hexagonal NbZrBaSe5 (space group P-6); DFT-r2SCAN; mean atomic volume: 29.3 Å^3/atom
LiB3O5 (space group P21), (201) surface; DFT-r2SCAN; surface energy: 0.48 J m-2
trigonal Hf8N7(10-11) (space group P-3m1); DFT-r2SCAN; surface energy: 2.36 J m-2
YFe10Ge2 (space group Immm); DFT-r2SCAN; ΔE_f: -0.12 eV per atom
SrGa2GeN4 (space group Ama2); DFT-r2SCAN; density: 5.40 g/cm^3; energy relative to the most stable decomposition products: 125 meV atom⁻¹; atomization energy per atom: 4.38 eV per atom
orthorhombic HfPbSe3 (space group Pnma); r2SCAN+rVV10; density: 7.74 g/cm^3; energy relative to the most stable decomposition products: 12 meV atom⁻¹; atomization energy per atom: 4.76 eV per atom
tetragonal IrOsTi3 (space group P4mm); DFT-r2SCAN; shear modulus G: 115 GPa; elastic modulus: 294 GPa
monoclinic SbSiTe4 (space group C2/m); r2SCAN+rVV10; magnetization M: 0.00 Bohr magnetons per atom
monoclinic vanadium(IV) oxide (VO2) (space group C2/c); r2SCAN+U; largest atom-resolved magnetic moment: 0.86 μ_B; volume magnetization μ_0M: 0.39 T; energetic preference for ferromagnetism over the lowest-lying alternative ordering: 25 meV per magnetic atom
tetragonal CrAg2Si (space group P4/nmm); DFT-r2SCAN (remark: the magnetic order is undecided); largest atom-resolved magnetic moment: 3.29 μ_B; volume magnetization μ_0M: 0.09 T; unsigned degree of spin polarisation at E_F: 12 %
hexagonal ZnRb5GeBr3 (space group P-62m); DFT-r2SCAN; density: 2.73 g/cm^3; energy relative to the most stable decomposition products: 191 meV atom⁻¹; atomization energy per atom: 2.38 eV per atom
Sc3AlCrN5 (space group P3m1); DFT-r2SCAN; largest atom-resolved magnetic moment: 2.28 μ_B; volume magnetization μ_0M: 0.00 T; energetic preference for ferromagnetism over the lowest-lying alternative ordering: -154 meV per magnetic atom
tetragonal CaNaP (space group P4/nmm); DFT-r2SCAN; magnetization M: 0.00 Bohr magnetons per atom
Cu2Ta2Se5 (space group P-3m1); r2SCAN+rVV10; magnetization M: 0.00 Bohr magnetons per atom
tetragonal Al2AgLiTe4 (space group I-4); r2SCAN+rVV10; magnetization M: 0.00 Bohr magnetons per atom
monoclinic SiTe3 (space group P21/c); r2SCAN+rVV10; ΔE_f: 0.00 eV per atom